According to r2SCAN, Ca4In5Sn2 (space group P2/m) has a 5p-projected electron count per Sn site in the occupied bands of 3.1 and a tin 5p band centre (filled states only, Fermi level at zero) of -2.67 eV. At the r2SCAN level, Ti3CoIr2GaAl2 (space group Amm2) shows a 4s-projected electron count per Ga site in the occupied bands of 1.2, a gallium 4s band centre (filled states only, Fermi level at zero) of -7.05 eV, a 4p-projected electron count per Ga site in the occupied bands of 2.5, a gallium 4p band centre (filled states only, Fermi level at zero) of -3.28 eV, a 3p-projected electron count per Al site in the occupied bands of 2.4 and an aluminum 3p band centre (filled states only, Fermi level at zero) of -3.25 eV.